Relaxed structures from a DFT study of the aqueous cleavage of the Si-N bond of Si(NHSiH3)(NH2)2-NH2 (a cluster model of silicon nitride) by water (helped by H3PO4); 3 further explicit waters

They can include metastable forms and fragments. Learned potentials proposed many of the starting structures.

An intermediate (21 H, 4 N, 8 O, 1 P and 2 Si atoms, singlet), relaxed in B3LYP-D4 in a continuum of water:
36
pbc="F F F"
N -1.366 -0.939 -2.372
Si 0.197 -0.499 -1.293
N -0.805 0.807 -0.454
N 1.11 -0.04 -2.667
Si 2.676 0.683 -2.9
N 1.643 -0.052 -0.038
O 0.624 2.193 3.366
O -1.861 -0.44 1.713
P -0.858 -1.072 2.686
O -0.497 -0.173 3.853
O -1.626 -2.331 3.4
O 0.358 -1.642 1.951
O 0.085 -2 -0.63
O 0.983 2.693 0.726
O -3.206 -1.713 -0.247
H -2.144 -1.214 -1.739
H -1.184 -1.751 -2.97
H -1.562 1.198 -1.023
H -0.237 1.61 -0.111
H 0.629 -0.171 -3.558
H 3.758 -0.172 -2.347
H 2.867 0.847 -4.359
H 2.775 2.005 -2.23
H 2.518 -0.543 -0.245
H 1.855 0.948 0.085
H 1.47 2.18 3.837
H 0.214 1.295 3.539
H -1.711 -0.195 -2.988
H -1.258 0.384 0.414
H -1.907 -3.006 2.762
H 1.347 -0.412 0.891
H 0.209 -2.024 0.367
H 0.913 3.648 0.579
H 0.854 2.555 1.703
H -2.751 -1.29 0.53
H -4.11 -1.367 -0.229

An intermediate (21 H, 4 N, 8 O, 1 P and 2 Si atoms, singlet), relaxed in B3LYP-D4 in a continuum of water:
36
pbc="F F F"
N 0.083 -1.132 2.223
Si 0.864 0.196 0.983
N 1.533 1.518 -0.342
N 2.35 0.22 1.877
Si 3.868 1.027 1.688
N -0.465 1.274 1.339
O -1.591 -2.884 -1.846
O -1.329 0.802 -4.583
P -1.205 0.587 -3.111
O -0.372 -0.574 -2.621
O -2.669 0.53 -2.496
O -0.511 1.875 -2.401
O -2.8 0.331 0.079
O -2.264 -2.289 0.725
O 0.712 -0.94 -0.211
H -2.978 -2.878 1.013
H -0.808 -1.486 1.84
H 2.343 1.18 -0.871
H 0.804 1.698 -1.054
H 2.346 -0.359 2.717
H 4.75 0.597 2.798
H 4.517 0.699 0.39
H 3.729 2.509 1.724
H -0.374 2.257 1.087
H -0.873 1.223 2.272
H -0.924 -3.581 -1.941
H 0.35 -0.707 -1.104
H 1.784 2.436 0.039
H 0.688 -1.954 2.315
H -2.705 0.436 -1.48
H -2.726 -0.622 0.327
H -2.014 -2.593 -0.187
H -1.149 -2.059 -2.171
H -0.894 2.73 -2.66
H -1.974 0.728 0.47
H -0.096 -0.795 3.174

An intermediate (21 H, 4 N, 8 O, 1 P and 2 Si atoms, singlet), relaxed in B3LYP-D4 in a continuum of water:
36
pbc="F F F"
N -0.016 0.682 -2.726
Si 0.045 0.832 -0.775
N -1.7 0.597 -0.717
N 0.683 2.433 -0.778
Si 0.531 3.685 0.407
N 1.109 -0.565 -0.715
O -1.267 -1.982 -3.011
O -0.016 -2.899 0.121
P -1.382 -2.539 0.874
O -2.327 -1.942 -0.272
O -1.097 -1.417 1.869
O -1.973 -3.8 1.405
O -0.017 0.82 1.121
O 1.178 -1.736 3.348
O 2.179 0.626 2.498
H 0.87 0.831 1.613
H 0.905 0.75 -3.171
H -2.125 -0.944 -0.452
H -2.161 1.065 0.065
H 1.068 2.759 -1.665
H 0.946 4.955 -0.241
H 1.389 3.47 1.599
H -0.867 3.828 0.89
H -0.603 1.4 -3.162
H 1.618 -0.804 -1.566
H 1.782 -0.554 0.053
H -1.618 -2.15 -2.115
H -0.415 -0.24 -2.988
H -2.22 0.833 -1.562
H -0.602 -2.675 -3.145
H 2.968 0.475 1.955
H 0.313 -1.669 2.867
H 0.423 -2.06 -0.247
H 0.947 -1.78 4.288
H -0.486 -0.021 1.461
H 1.939 -0.262 2.874
